Simulation summary

SrOs3RhB4 (space group P2) by r2SCAN, with independent particles → film's extinction coefficient k at 365 nm 2.37, film's refractive index n at 365 nm 3.13
stibiocolumbite (NbSbO4) by r2SCAN with the gap of HSE06, with independent particles → film's extinction coefficient k at 365 nm 0.00, film's refractive index n at 365 nm 2.60
Ag2Mo3O9 (space group P-3m1) by r2SCAN, with independent particles → film's extinction coefficient k at 365 nm 1.10, film's refractive index n at 365 nm 2.62
Ca2IrO4 (space group P-62m) by r2SCAN, with independent particles → film's extinction coefficient k at 365 nm 0.38, film's refractive index n at 365 nm 2.36
NaLaAl3Si5 (space group P3m1) by r2SCAN, with independent particles → film's extinction coefficient k at 365 nm 2.57, film's refractive index n at 365 nm 3.49
spinel CdRh2O4 by r2SCAN with the gap of HSE06, with independent particles → film's extinction coefficient k at 365 nm 0.61, film's refractive index n at 365 nm 2.92
LiIn3AlGeSb3 (space group Pmn21) by r2SCAN with the gap of HSE06, with independent particles → film's extinction coefficient k at 365 nm 3.19, film's refractive index n at 365 nm 3.67
YB4 (space group P4/mbm) by r2SCAN, with independent particles → film's extinction coefficient k at 365 nm 1.41, film's refractive index n at 365 nm 2.57
LuHf7NiRh4Ir3Bi8 (space group R3m) by r2SCAN with the gap of HSE06, with independent particles → film's extinction coefficient k at 365 nm 2.32, film's refractive index n at 365 nm 4.00
YNb3O6 (space group P6322) by r2SCAN with the gap of HSE06, with independent particles → film's extinction coefficient k at 365 nm 0.98, film's refractive index n at 365 nm 3.33
MoRe4N3 (space group P63/mmc) by r2SCAN, with independent particles → film's extinction coefficient k at 365 nm 2.59, film's refractive index n at 365 nm 3.53
TaPtGa (space group Cmcm) by r2SCAN, with independent particles → film's extinction coefficient k at 365 nm 2.56, film's refractive index n at 365 nm 2.77
skutterudite Sn3Ir2Te3 by r2SCAN with the gap of HSE06, with independent particles → film's extinction coefficient k at 365 nm 2.84, film's refractive index n at 365 nm 4.08
Zr3Ru5SiSb2 (space group P3m1) by r2SCAN with the gap of HSE06, with independent particles → film's extinction coefficient k at 365 nm 2.64, film's refractive index n at 365 nm 4.29
VIrGe (space group F-43m) by r2SCAN with the gap of HSE06, with independent particles → film's extinction coefficient k at 365 nm 2.19, film's refractive index n at 365 nm 2.70
Ti3TaFe2NiIrAs4 (space group P2) by r2SCAN with the gap of HSE06, with independent particles → film's extinction coefficient k at 365 nm 3.04, film's refractive index n at 365 nm 4.03
TmGeO (space group P-3m1) by r2SCAN with the gap of HSE06, with independent particles → film's extinction coefficient k at 365 nm 2.00, film's refractive index n at 365 nm 4.13
ZnRu2Te5 (space group Imm2) by r2SCAN+rVV10 with the gap of HSE06, with independent particles → film's extinction coefficient k at 365 nm 2.28, film's refractive index n at 365 nm 3.82
AgGe2P3 (space group Imm2) by r2SCAN, with independent particles → film's extinction coefficient k at 365 nm 2.61, film's refractive index n at 365 nm 3.63
Y3Re5In (space group P63/mmc) by r2SCAN, with independent particles → film's extinction coefficient k at 365 nm 2.80, film's refractive index n at 365 nm 2.39
Rh11VO18 (space group P3) by r2SCAN+U with the gap of HSE06, with independent particles → film's extinction coefficient k at 365 nm 1.65, film's refractive index n at 365 nm 4.13
Ag3PbGe4P6 (space group Fmm2) by r2SCAN with the gap of HSE06, with independent particles → film's extinction coefficient k at 365 nm 2.53, film's refractive index n at 365 nm 3.88
HfIr3H (space group Pm-3m) by r2SCAN, with independent particles → film's extinction coefficient k at 365 nm 3.22, film's refractive index n at 365 nm 4.33
TaMo2O6 (space group P42nm) by r2SCAN+U with the gap of HSE06, with independent particles → film's extinction coefficient k at 365 nm 0.39, film's refractive index n at 365 nm 2.71
MoAlSi (space group P3112) by r2SCAN, with independent particles → film's extinction coefficient k at 365 nm 2.11, film's refractive index n at 365 nm 4.03
Ru3OsGa4Al4 (space group P3212) by r2SCAN with the gap of HSE06, with independent particles → film's extinction coefficient k at 365 nm 2.82, film's refractive index n at 365 nm 4.19
HgGe5Si2SbAs (space group Imm2) by r2SCAN, with independent particles → film's extinction coefficient k at 365 nm 2.31, film's refractive index n at 365 nm 3.97
Nd3Dy3Pb2C2 (space group R-3m) by r2SCAN, with independent particles → film's extinction coefficient k at 365 nm 2.61, film's refractive index n at 365 nm 3.03
AgGe2AsP2 (space group Cmc21) by r2SCAN with the gap of HSE06, with independent particles → film's extinction coefficient k at 365 nm 2.07, film's refractive index n at 365 nm 3.62
TiRe4N3 (space group P-6m2) by r2SCAN, with independent particles → film's extinction coefficient k at 365 nm 2.56, film's refractive index n at 365 nm 3.93
Sc2Ti4O11 (space group C2/c) by r2SCAN with the gap of HSE06, with independent particles → film's extinction coefficient k at 365 nm 0.00, film's refractive index n at 365 nm 2.59
TaW2N (space group P4/nmm) by r2SCAN, with independent particles → film's extinction coefficient k at 365 nm 2.50, film's refractive index n at 365 nm 3.05